Computed values

## first transition state in the aqueous cleavage of the Si-O bond of SiF-O at a corner of the cube Si8O12, whose other corners bear H (a cluster model of SiO2) by F⁻, 3 further explicit waters, etchant at 1 mol/L, associative path; at this point: Si-F forms
ωB97M-V/SMD//B3LYP-D4 results
Si-O Wiberg bond order (bond to the leaving group): 0.71
intrinsic atomic orbital charge on the central Si: 1.98 e
intrinsic atomic orbital charge on the leaving O: -1.00 e
Si-F Wiberg bond order (forming bond): 0.18

## metal-ferroelectric-metal stack of (001)-oriented P4mm PbTiO₃ and Ir(001) electrodes at zero bias, 16 cation planes, TiO₂/PbO terminated (bottom/top), fcc Ir electrodes strained to the film, abrupt monodomain model
r²SCAN+rVV10 results
remark: not checked against measurements
lower principal strain of the electrode to fit the film (positive if tensile): 0.8 %
higher principal strain of the electrode to fit the film (positive if tensile): 0.8 %

## transition state of the gas-phase abstraction Mo((CH3)3CN)2(N(CH3)2)2 + H → Mo((CH3)3CN)2(CH3NCH2)(N(CH3)2) + H2, on the doublet potential energy surface
ωB97X-D3(BJ) results
C-H distance (breaking bond): 1.25 Å
C-H Mayer bond order (breaking bond): 0.64
H-H distance (forming bond): 1.09 Å
H-H Mayer bond order (forming bond): 0.32

## amorphous In-Ga-Zn oxide (In:Ga:Zn = 4:1:1), In atom (with a share of the trapped electrons; neighbours O at 2.20, 2.21, 2.23 and 2.34 Å; nearest metal Ga at 2.82 Å; 4.95 Å from the defect) at an O vacancy holding one H (charge -1; as H on metal; the missing O was bonded to 2 In, 1 Ga and 1 Zn; nearest metals Zn at 2.0 Å, In at 2.2 Å, In at 2.3 Å, Ga at 2.5 Å and Ga at 3.3 Å)
LAK ΔSCF on r²SCAN geometries results
remark: not checked against measurements; a learned potential made the glass; it may ionize in a larger cell; metals trap two of the electrons, and in HSE06 such forms are almost never as stable as charge +1; without the cell's charged background, about 0.2 eV higher per unit of positive charge
core-level In 3d binding-energy shift (relative to its element's mean in the defect-free film): -0.31 eV

## α-cristobalite SiO2(101) with 4.9 F per nm², then modified (O replaced by 2 F: 3.7 per nm²), recoil ejection of SiF3 from the surface, kick along the outward normal to the group SiF3 as a whole, which has 1 Si-O bond to the surface and whose Si lies 1.02 Å below the highest atom, 1.63 nm² cell at 0 K
r²SCAN+rVV10 on r²SCAN geometries results
remark: not checked against measurements
frozen-atom removal energy (to take neutral SiF3 far away with every atom frozen): 6.62 eV

## GaN, B atom occupying a N lattice site, charge state -1, 1 unpaired electron, free-carrier scattering neglected, defect concentration 1 × 10²⁰ cm⁻³
PBEsol (partly with r²SCAN force constants) + T-matrix and Boltzmann transport results
remark: the same calculation in r2SCAN missed its lab check on dopants that give free carriers; the defect's scattering is probably a little low; leaves out scattering by the defect's spin or reorientation; the change in the bonds probably reaches beyond the atoms calculated; from a small supercell, whose images affect the defect strongly
mean phonon-defect scattering rate (1 THz): 0.47 ns⁻¹
mean phonon-defect scattering rate (1.5 THz): 2.6 ns⁻¹
mean phonon-defect scattering rate (2 THz): 9.7 ns⁻¹
mean phonon-defect scattering rate (3 THz): 64 ns⁻¹
mean phonon-defect scattering rate (4 THz): 68 ns⁻¹
mean phonon-defect scattering rate (6 THz): 42 ns⁻¹

## near-interface Si vacancy in SiO₂/Si₀.₇₅Ge₀.₂₅(001) with the Si₀.₇₅Ge₀.₂₅ strained to match Si, Si₀.₇₅Ge₀.₂₅ side of interface 1, d = 0.9 Å, NN = 2 O + 2 Si
HSE06 hybrid DFT results
remark: one site in one model; the defect moves or rebonds away from this site; includes a wider rearrangement of the stack; not converged with the cell's size; this method missed its lab check
transition level above valence band of Si0.75Ge0.25 (0/-1): 0.65 eV
transition level below conduction band of Si0.75Ge0.25 (0/-1): 0.27 eV
transition level above valence band of amorphous SiO2 (0/-1): 4.39 eV
transition level below conduction band of amorphous SiO2 (0/-1): 3.08 eV

## [Ge(C₆H₄O₂)₂(OH)₂]2− in water, octahedral, singlet, ligand bound by 4 phenolic O; ligand, in any protonation state: catecholate
B3LYP-D4/C-PCM with no outer waters results
shortest bond length from Ge to the ligand's phenolic O: 1.931 Å
longest bond length from Ge to the ligand's phenolic O: 1.965 Å
bond length from Ge to hydroxide: 1.866 Å